| Compound | Symmetry | Case | Method | Remark | Binding energy of interstitial N to the vacancy (positive if they attract, without zero-point energy) [eV] | Binding energy of interstitial N to the vacancy (positive if they attract, with zero-point energy from r2SCAN) [eV] |
|---|---|---|---|---|---|---|
| RuO2 | P42/mnm | N trapped at a vacancy of O, N next to 3 Ru | r²SCAN+rVV10 on rescaled r²SCAN geometries | not checked against measurements; run without spin, though r2SCAN would give the crystal moments | 5.49 | 5.50 |
| cubic Ni$_{3}$Al (trinickel aluminide) | Pm-3m | N bound to the Al vacancy, N neighboring 5 Ni, after a single Ni hop from its own site to one normally held by Al | RPBE on rescaled r²SCAN geometries | not checked against measurements; run without spin, though r2SCAN would give the crystal moments | 0.42 | 0.42 |
| CoSi | P213 | N trapped at a vacancy of Si, N next to 3 Co | r²SCAN+rVV10 on rescaled r²SCAN geometries | not checked against measurements | 1.81 | 1.85 |